Calculated properties

Formula, Symmetry, Theory, Result
Hg1 Te2 Zn1, "Pna2_1, #33", r²SCAN + spin-orbit coupling, valence spin splitting 0.00 meV; conduction spin splitting 0.00 meV; conduction spin splitting coefficient α 0.49 eV Å
Ba2 O6 Pt1 Zr1, "Fm-3m, #225", r²SCAN + spin-orbit coupling, valence spin splitting 0.00 meV; valence spin splitting coefficient α 0.00 eV Å; conduction spin splitting 0.00 meV; conduction spin splitting coefficient α 0.00 eV Å
C10H11ClN2O2S, P-1, r²SCAN + spin-orbit coupling, valence spin splitting 0.00 meV; valence spin splitting coefficient α 0.00 eV Å; conduction spin splitting 0.00 meV; conduction spin splitting coefficient α 0.00 eV Å
Br6 In3 Na2 Rb1, "C2/m, #12", r²SCAN + spin-orbit coupling, valence spin splitting 0.00 meV; valence spin splitting coefficient α 0.00 eV Å; conduction spin splitting 0.00 meV; conduction spin splitting coefficient α 0.00 eV Å
Mg2 N4 P1 Sc1, "Pmn2_1, #31", r²SCAN + spin-orbit coupling, valence spin splitting 5 meV; conduction spin splitting 0.00 meV
F5 K1 Mg1 Tl2, "Immm, #71", r²SCAN + spin-orbit coupling, valence spin splitting 0.00 meV; valence spin splitting coefficient α 0.00 eV Å; conduction spin splitting 0.00 meV; conduction spin splitting coefficient α 0.00 eV Å
cesium heptafluoroxenate (CsXeF7), "P2_13, #198", r²SCAN + spin-orbit coupling, valence spin splitting 2 meV; conduction spin splitting 18 meV; conduction spin splitting coefficient α 0.08 eV Å
Fr1 La2 Li1 O4, "Cmcm, #63", r²SCAN + spin-orbit coupling, valence spin splitting 0.00 meV; valence spin splitting coefficient α 0.00 eV Å; conduction spin splitting 0.00 meV; conduction spin splitting coefficient α 0.00 eV Å